Simulation summary

With DFT-r2SCAN, we obtain for the B-N pair (B_{Ga}–N_{i}) in wurtzite gallium mononitride [P63mc, #186] (charge 0, Cs symmetry, local vibrational mode: the 5th highest of 10) (remark: may lie within the host's longitudinal optical band) an isotope shift of the harmonic wavenumber (¹⁵N in place of ¹⁴N at the defect's N) of -1.3 cm-1 and an isotope shift of the harmonic wavenumber (¹⁰B in place of ¹¹B at the defect's B) of 5.9 cm-1.